First-principles data

Q: What does r²SCAN+rVV10 give for Hf0.5Zr0.5O2:Ho (12.5 cat%) in the monoclinic P21/c phase with compensating V_O on 3.12% of sites (stress-free, one quasi-random Hf14Zr14Ho4O62 cell)?
A: The mean Bader charge of Ho is 2.20 e, the mean Bader charge of Hf is 2.71 e, the mean Bader charge of Zr is 2.68 e and the mean Bader charge of O is -1.36 e.

Task: estimate the r²SCAN+rVV10 result for Ho-doped polar orthorhombic HfO2 (Pca2₁) with Ho on 12.5% of cation sites and charge-compensating vacancies on 3.12% of O sites (stress-free, one quasi-random Hf28Ho4O62 cell).
Answer: mean Bader charge of Ho 2.21 e, mean Bader charge of Hf 2.72 e and mean Bader charge of O -1.37 e